Computed values

- AlF6NaPb [P-31c, #163]: r2SCAN meta-GGA electrons per atom (filled shells, Pb 6s) 1.9, band centre from the valence band top (filled shells, Pb 6s) -4.08 eV, electrons per atom (filled shells, Pb 6p) 0.6, band centre from the valence band top (filled shells, Pb 6p) -3.35 eV, electrons per atom (filled shells, Al 3p) 0.5, band centre from the valence band top (filled shells, Al 3p) -3.79 eV